Relaxed structures from a DFT study of interstitial Li at the perfect basal screw dislocation in AlN (P63mc)

They can include metastable forms and reference structures, such as a clean host or a free molecule. Learned potentials proposed many of the starting structures, and made any amorphous part.

The defect in the dipole's cell (Al288LiN288, charge +1), relaxed in r2SCAN:
577
Lattice="16.2484 -14.9327 1.5532 16.1962 14.9327 -1.5536 0 0 12.4276" pbc="T T T"
N 22.737 7.164 -0.653
Al 10.133 7.766 -0.6
Al 20.935 7.768 -0.475
N 20.944 9.664 -0.455
Al 11.937 10.242 -0.453
N 20.941 4.699 -0.37
Al 11.943 5.286 -0.386
N 11.93 7.182 -0.439
N 17.332 7.178 -0.365
Al 15.536 7.767 -0.36
N 15.54 9.661 -0.362
Al 17.333 10.253 -0.356
N 15.539 4.689 -0.278
Al 17.328 5.284 -0.289
N 17.33 12.149 -0.288
Al 15.537 12.736 -0.265
N 11.927 2.195 -0.162
Al 20.882 2.801 -0.209
N 17.315 2.196 -0.118
Al 15.525 2.792 -0.13
N 15.554 -0.296 0.121
Al 17.337 0.298 0.095
N 20.937 -0.309 0.18
Al 11.957 0.294 0.162
N 3.776 2.203 0.182
Al 29.068 2.787 0.175
Al 15.554 -2.194 0.267
Al 22.697 0.3 0.263
N 25.383 2.191 0.28
N 11.963 -2.791 0.361
Al 20.947 -2.208 0.379
N 10.198 -0.303 0.356
Al 10.176 -2.186 0.509
Al 7.443 2.795 0.517
N 10.166 -5.249 0.638
Al 22.755 -4.675 0.618
N 22.742 -2.771 0.584
N 7.44 4.69 0.58
Al 25.454 5.28 0.639
N 26.387 -5.266 0.927
Al 6.535 -4.66 0.939
N 9.215 7.177 0.938
Al 23.645 7.769 0.883
N 6.525 -2.767 0.965
Al 26.4 -2.198 1.047
N 23.669 4.678 0.983
Al 9.225 5.277 0.952
Al 23.657 2.78 1.069
N 20.029 7.181 1.095
Al 12.84 7.765 1.122
N 12.844 9.658 1.107
Al 20.03 10.254 1.116
N 28.186 -2.796 1.194
Al 4.733 -2.193 1.174
N 26.42 -0.306 1.194
N 9.178 2.193 1.237
N 12.848 4.691 1.195
Al 20.024 5.29 1.186
N 14.636 7.178 1.195
Al 18.231 7.77 1.18
N 18.237 9.663 1.188
Al 14.638 10.247 1.192
Al 6.482 0.331 1.305
N 18.235 4.693 1.271
Al 14.639 5.282 1.259
N 14.638 12.143 1.272
Al 18.231 12.739 1.274
N 4.721 -0.298 1.373
N 31.783 -0.298 1.432
Al 28.184 0.283 1.389
N 14.624 2.197 1.44
N 19.986 2.194 1.376
Al 12.837 2.796 1.378
Al 18.205 2.795 1.414
Al 1.124 0.299 1.458
N 14.654 -12.741 1.666
Al 18.245 -12.135 1.697
N 12.87 -0.299 1.732
N 18.242 -0.299 1.674
Al 14.648 0.297 1.656
Al 20.02 0.301 1.685
N 28.146 2.186 1.707
N 18.256 -10.236 1.84
N 14.656 -2.788 1.837
Al 18.246 -2.199 1.834
Al 4.684 2.81 1.778
N 12.886 -10.251 1.928
Al 14.676 -9.653 1.857
Al 20.048 -9.64 1.926
N 14.659 -7.758 1.919
Al 18.252 -7.164 1.93
N 18.252 -5.269 1.92
Al 14.659 -4.682 1.92
N 20.039 -2.788 1.932
Al 12.866 -2.192 1.888
N 23.72 -0.3 1.941
Al 9.222 0.281 1.902
N 6.438 2.182 1.938
Al 26.376 2.79 1.864
N 20.047 -7.747 2.014
Al 12.87 -7.163 1.998
N 12.864 -5.274 2.006
Al 20.048 -4.685 1.992
N 9.236 -2.77 2.109
N 26.384 4.674 2.127
Al 6.505 5.274 2.122
N 9.244 -7.757 2.183
Al 23.669 -7.169 2.231
N 23.676 -5.264 2.196
Al 9.247 -4.664 2.207
Al 23.674 -2.199 2.151
N 7.455 -5.265 2.465
Al 25.471 -4.681 2.466
Al 7.454 -2.179 2.507
Al 22.726 5.27 2.548
N 22.731 7.166 2.46
Al 10.134 7.764 2.507
N 25.459 -2.777 2.556
N 10.157 4.689 2.553
Al 20.935 7.767 2.632
N 3.826 -2.784 2.727
N 7.501 -0.287 2.714
N 22.649 2.167 2.713
N 20.934 4.698 2.74
Al 11.944 5.286 2.722
N 11.931 7.182 2.668
N 17.333 7.178 2.742
Al 15.537 7.766 2.747
N 15.54 9.661 2.745
N 20.942 9.663 2.652
Al 11.938 10.239 2.654
Al 29.095 -2.203 2.775
Al 25.444 0.256 2.756
Al 10.152 2.803 2.779
N 15.541 4.69 2.828
Al 17.331 5.284 2.817
Al 17.334 10.252 2.751
N 17.331 12.147 2.819
Al 15.539 12.735 2.841
N 29.099 -0.305 2.926
N 11.927 2.195 2.946
Al 20.893 2.8 2.884
N 2.029 -0.296 2.986
Al 3.81 0.312 2.975
Al 30.879 0.29 3.003
N 17.309 2.196 2.988
Al 15.522 2.792 2.977
N 17.345 -12.736 3.226
Al 15.559 -12.145 3.238
N 15.552 -0.297 3.228
Al 17.334 0.297 3.201
N 20.938 -0.309 3.285
Al 11.956 0.295 3.269
N 3.776 2.202 3.289
Al 29.064 2.786 3.277
N 15.568 -10.247 3.394
Al 17.359 -9.648 3.402
N 17.345 -2.787 3.395
Al 15.553 -2.195 3.375
Al 22.697 0.31 3.352
N 25.392 2.177 3.399
N 20.956 -10.225 3.48
Al 11.976 -9.652 3.504
N 17.352 -7.754 3.476
Al 15.559 -7.166 3.473
N 15.556 -5.273 3.474
Al 17.35 -4.682 3.466
N 11.96 -2.796 3.469
Al 20.948 -2.21 3.485
N 10.198 -0.303 3.463
N 11.954 -7.757 3.554
Al 20.957 -7.168 3.585
N 20.96 -5.27 3.562
Al 11.959 -4.685 3.567
Al 10.176 -2.186 3.616
Al 7.442 2.795 3.624
Al 10.161 -7.164 3.722
N 10.161 -5.27 3.741
Al 22.753 -4.682 3.724
N 22.74 -2.782 3.69
N 7.44 4.691 3.687
Al 25.45 5.27 3.72
N 22.752 -7.758 3.76
N 26.388 -5.269 4.035
Al 6.536 -4.67 4.045
N 9.216 7.177 4.046
Al 23.644 7.762 3.989
N 6.525 -2.773 4.072
Al 23.662 2.776 4.115
N 23.665 4.67 4.094
Al 9.226 5.277 4.059
Al 26.404 -2.205 4.152
N 20.03 7.178 4.204
Al 12.84 7.765 4.229
N 12.845 9.658 4.215
Al 20.03 10.252 4.223
N 28.189 -2.8 4.3
Al 4.734 -2.197 4.281
N 26.426 -0.315 4.299
N 9.178 2.193 4.344
N 12.849 4.691 4.302
Al 20.023 5.286 4.293
N 14.636 7.177 4.302
Al 18.232 7.768 4.287
N 18.237 9.662 4.296
Al 14.639 10.246 4.299
Al 6.481 0.33 4.412
N 18.234 4.693 4.379
Al 14.64 5.282 4.366
N 14.64 12.141 4.379
Al 18.231 12.738 4.38
N 4.722 -0.3 4.48
N 31.785 -0.299 4.537
Al 28.187 0.278 4.494
N 14.625 2.196 4.549
N 19.98 2.191 4.472
Al 12.837 2.796 4.486
Al 18.203 2.794 4.516
Al 1.125 0.299 4.565
N 14.653 -12.741 4.772
Al 18.245 -12.135 4.803
N 12.87 -0.3 4.838
N 18.239 -0.301 4.779
Al 14.647 0.296 4.763
Al 20.016 0.298 4.785
N 28.149 2.182 4.815
N 18.256 -10.237 4.949
N 14.655 -2.789 4.945
Al 18.245 -2.2 4.94
Al 4.684 2.81 4.885
N 12.875 -10.252 5.028
Al 14.668 -9.654 4.961
Al 20.048 -9.64 5.035
N 14.655 -7.759 5.025
Al 18.251 -7.165 5.039
N 18.251 -5.27 5.028
Al 14.656 -4.684 5.027
N 20.036 -2.793 5.036
Al 12.864 -2.195 4.994
N 23.729 -0.321 5.037
Al 9.222 0.282 5.008
N 6.437 2.181 5.045
Al 26.376 2.781 4.962
N 20.047 -7.747 5.123
Al 12.864 -7.168 5.1
N 12.862 -5.278 5.113
Al 20.047 -4.688 5.097
N 9.237 -2.777 5.214
N 26.38 4.668 5.225
Al 6.505 5.274 5.23
N 9.241 -7.768 5.289
Al 23.669 -7.169 5.339
N 23.677 -5.264 5.304
Al 9.247 -4.674 5.309
Al 23.679 -2.216 5.251
N 7.454 -5.271 5.574
Al 25.473 -4.685 5.574
Al 7.455 -2.182 5.612
N 22.735 7.151 5.575
Al 10.134 7.764 5.615
N 25.464 -2.781 5.664
N 10.157 4.689 5.66
Al 22.729 5.255 5.658
Al 20.936 7.764 5.74
N 3.826 -2.786 5.835
N 7.502 -0.289 5.819
N 22.619 2.117 5.768
Al 11.944 5.286 5.829
N 11.931 7.182 5.776
N 17.333 7.177 5.849
N 20.944 9.66 5.759
Al 11.939 10.24 5.762
Al 29.097 -2.208 5.88
Al 25.446 0.238 5.854
Al 10.152 2.803 5.886
N 15.54 4.688 5.935
N 20.938 4.689 5.851
Al 17.329 5.283 5.924
Al 15.536 7.766 5.854
N 15.541 9.66 5.852
Al 17.333 10.252 5.858
N 17.33 12.148 5.926
Al 15.538 12.735 5.949
N 29.103 -0.31 6.03
Al 20.88 2.79 5.98
N 2.029 -0.296 6.093
Al 3.81 0.312 6.082
Al 30.884 0.289 6.108
N 11.927 2.195 6.053
N 17.316 2.195 6.098
Al 15.526 2.791 6.085
N 17.346 -12.736 6.331
Al 15.561 -12.144 6.341
N 15.552 -0.297 6.335
Al 17.335 0.296 6.308
N 20.924 -0.322 6.388
Al 11.956 0.294 6.375
Al 22.685 0.256 6.433
N 3.776 2.202 6.396
Al 29.079 2.784 6.373
N 15.561 -10.247 6.5
Al 17.355 -9.649 6.509
N 17.345 -2.786 6.503
Al 15.553 -2.195 6.481
N 25.394 2.163 6.504
N 20.957 -10.225 6.588
Al 11.974 -9.655 6.605
N 17.349 -7.754 6.584
Al 15.556 -7.168 6.579
N 15.555 -5.274 6.581
Al 17.35 -4.682 6.573
N 11.96 -2.798 6.576
Al 20.941 -2.22 6.59
N 10.198 -0.304 6.569
N 11.95 -7.761 6.662
Al 20.957 -7.167 6.693
N 20.961 -5.268 6.67
Al 11.959 -4.687 6.673
Al 10.176 -2.186 6.721
Al 7.443 2.795 6.731
Al 10.16 -7.165 6.82
N 10.16 -5.273 6.847
Al 22.754 -4.68 6.833
N 22.74 -2.777 6.797
N 7.44 4.691 6.794
Al 25.462 5.278 6.804
N 22.752 -7.757 6.868
N 26.388 -5.268 7.144
Al 6.536 -4.667 7.149
Al 23.622 2.689 7.143
Al 23.644 7.775 7.092
N 6.525 -2.772 7.178
N 23.669 4.618 7.222
Al 9.226 5.277 7.166
N 9.215 7.178 7.153
Al 26.404 -2.203 7.262
N 20.029 7.178 7.311
Al 12.84 7.766 7.336
N 12.844 9.659 7.323
Al 20.029 10.255 7.328
N 28.189 -2.798 7.409
Al 4.734 -2.195 7.387
N 26.427 -0.309 7.411
N 12.849 4.691 7.409
Al 20.015 5.286 7.398
N 14.636 7.177 7.409
Al 18.23 7.769 7.393
N 18.237 9.663 7.403
Al 14.639 10.246 7.407
Al 6.482 0.331 7.518
N 9.178 2.193 7.451
N 18.232 4.69 7.486
Al 14.64 5.281 7.473
N 14.639 12.142 7.486
Al 18.231 12.739 7.487
N 4.722 -0.3 7.587
N 31.783 -0.299 7.646
Al 28.2 0.26 7.6
N 20.004 2.192 7.589
Al 12.838 2.796 7.592
Al 18.214 2.791 7.627
Al 1.125 0.299 7.672
N 14.626 2.197 7.655
N 14.661 -12.742 7.876
Al 18.244 -12.135 7.91
N 12.87 -0.299 7.945
N 18.242 -0.299 7.887
Al 14.648 0.297 7.87
Al 20.02 0.297 7.896
N 28.19 2.168 7.917
Al 18.245 -2.199 8.048
Al 26.444 2.718 8.045
Al 4.683 2.81 7.991
N 12.863 -10.255 8.138
N 18.256 -10.237 8.054
Al 14.663 -9.655 8.069
Al 20.048 -9.639 8.141
N 14.651 -7.761 8.133
Al 18.251 -7.164 8.145
N 18.252 -5.269 8.135
Al 14.656 -4.684 8.133
N 14.655 -2.789 8.051
N 20.037 -2.79 8.147
Al 12.864 -2.193 8.1
N 23.718 -0.299 8.142
Al 9.222 0.282 8.115
N 20.046 -7.746 8.229
Al 12.86 -7.17 8.207
N 12.861 -5.28 8.22
Al 20.047 -4.687 8.207
N 6.437 2.182 8.151
N 9.237 -2.772 8.32
Al 6.505 5.275 8.336
N 9.239 -7.769 8.398
Al 23.669 -7.167 8.447
N 23.676 -5.261 8.412
Al 9.248 -4.665 8.411
Al 23.675 -2.204 8.36
N 26.336 4.653 8.357
N 7.456 -5.265 8.679
Al 25.472 -4.681 8.681
Al 7.455 -2.179 8.718
N 22.733 7.175 8.676
Al 10.133 7.766 8.722
N 25.459 -2.775 8.769
Li 24.59 3.86 8.783
N 10.157 4.689 8.767
Al 22.679 5.3 8.771
Al 20.927 7.776 8.846
N 3.826 -2.784 8.94
N 7.502 -0.287 8.926
Al 11.944 5.286 8.935
N 11.931 7.182 8.882
N 20.942 9.667 8.866
Al 11.937 10.241 8.869
Al 29.096 -2.207 8.993
Al 25.439 0.254 8.967
N 22.684 2.184 8.967
Al 10.152 2.803 8.992
N 15.54 4.689 9.042
N 20.923 4.699 8.96
Al 17.329 5.283 9.032
N 17.333 7.178 8.956
Al 15.536 7.766 8.962
N 15.54 9.661 8.96
Al 17.333 10.253 8.965
N 17.33 12.148 9.033
N 29.101 -0.31 9.145
Al 20.908 2.797 9.103
Al 15.538 12.735 9.056
N 2.029 -0.296 9.2
Al 3.81 0.313 9.189
Al 30.882 0.289 9.219
N 11.927 2.195 9.159
N 17.318 2.195 9.203
Al 15.527 2.792 9.191
N 17.346 -12.736 9.439
N 15.554 -0.296 9.442
Al 17.337 0.297 9.416
Al 15.561 -12.145 9.45
N 20.937 -0.307 9.496
Al 11.957 0.295 9.482
N 3.776 2.203 9.503
Al 29.078 2.787 9.5
N 15.561 -10.248 9.604
Al 17.355 -9.649 9.615
N 17.346 -2.785 9.61
Al 15.553 -2.194 9.588
Al 22.695 0.3 9.552
N 25.4 2.202 9.603
N 20.956 -10.224 9.694
Al 11.96 -9.659 9.72
N 17.349 -7.754 9.69
Al 15.556 -7.166 9.685
N 15.556 -5.273 9.687
Al 17.35 -4.681 9.679
N 11.961 -2.793 9.682
Al 20.947 -2.208 9.698
N 10.198 -0.302 9.676
N 11.942 -7.766 9.771
Al 20.958 -7.166 9.8
N 20.962 -5.266 9.777
Al 11.962 -4.679 9.778
Al 10.176 -2.185 9.828
Al 7.443 2.795 9.838
Al 10.164 -7.144 9.923
N 10.162 -5.26 9.949
Al 22.755 -4.675 9.941
N 22.743 -2.77 9.906
N 7.44 4.691 9.901
N 22.752 -7.757 9.975
Al 25.517 5.401 10.047
N 26.386 -5.267 10.25
Al 23.637 7.793 10.207
Al 6.535 -4.66 10.255
N 6.525 -2.767 10.283
N 23.71 4.661 10.285
Al 9.225 5.277 10.273
N 9.215 7.178 10.259
Al 26.401 -2.197 10.368
N 20.028 7.182 10.417
Al 12.84 7.766 10.443
N 12.844 9.659 10.429
Al 20.029 10.256 10.438
N 28.185 -2.797 10.516
Al 4.733 -2.194 10.494
N 26.418 -0.303 10.513
Al 23.62 2.694 10.501
N 12.849 4.691 10.516
Al 20.015 5.291 10.513
N 14.635 7.177 10.515
Al 18.229 7.771 10.501
N 18.237 9.664 10.51
Al 14.638 10.248 10.513
Al 6.482 0.331 10.625
N 9.178 2.193 10.558
N 18.232 4.692 10.594
Al 14.639 5.282 10.58
N 14.637 12.144 10.593
Al 18.231 12.739 10.595
N 4.721 -0.299 10.694
Al 28.184 0.282 10.71
N 19.999 2.196 10.696
Al 12.838 2.796 10.699
Al 18.212 2.793 10.733
N 31.784 -0.299 10.754
Al 1.125 0.299 10.78
N 14.626 2.197 10.761
N 14.659 -12.742 10.988
Al 18.245 -12.135 11.017
N 18.245 -0.298 10.995
Al 14.649 0.297 10.977
Al 20.024 0.301 11.006
N 28.15 2.189 11.029
N 12.871 -0.298 11.052
Al 4.683 2.81 11.098
N 12.868 -10.25 11.241
N 18.256 -10.236 11.16
Al 14.667 -9.653 11.173
Al 20.048 -9.639 11.247
N 14.652 -7.758 11.238
N 18.253 -5.268 11.241
Al 14.657 -4.682 11.239
N 14.656 -2.788 11.158
Al 12.866 -2.191 11.207
Al 18.247 -2.198 11.155
Al 9.222 0.282 11.222
Al 26.384 2.805 11.185
N 20.047 -7.746 11.336
Al 12.863 -7.164 11.313
Al 18.252 -7.164 11.251
N 12.861 -5.275 11.324
Al 20.048 -4.684 11.313
N 20.039 -2.786 11.252
N 23.718 -0.281 11.26
N 6.437 2.182 11.258
N 9.238 -2.771 11.427
Al 6.505 5.274 11.443
N 9.252 -7.698 11.517
N 23.676 -5.262 11.518
Al 9.25 -4.665 11.522
Al 23.675 -2.191 11.47
N 26.408 4.692 11.475
Al 23.669 -7.167 11.553
N 7.453 -5.252 11.786
Al 25.47 -4.678 11.787
Al 7.455 -2.179 11.826
N 25.457 -2.772 11.875
N 10.157 4.689 11.874
Al 22.737 5.268 11.869
N 3.826 -2.783 12.048
N 7.502 -0.287 12.033
Al 29.093 -2.202 12.097
Al 25.447 0.265 12.077
N 22.636 2.165 12.089
Al 10.152 2.803 12.099
N 29.096 -0.303 12.248
N 2.029 -0.295 12.307
Al 3.81 0.313 12.296
Al 30.879 0.29 12.324
N 17.346 -12.735 12.547
Al 15.562 -12.144 12.56
N 15.563 -10.246 12.71
Al 17.357 -9.648 12.721
N 17.347 -2.785 12.716
N 20.956 -10.225 12.8
Al 11.999 -9.643 12.838
N 17.35 -7.753 12.796
Al 15.558 -7.166 12.792
N 15.556 -5.272 12.793
Al 17.351 -4.681 12.786
N 11.957 -7.75 12.878
Al 20.958 -7.166 12.906
N 20.962 -5.266 12.883
Al 11.966 -4.676 12.888
N 22.752 -7.758 13.081
Al 10.176 -7.128 13.064
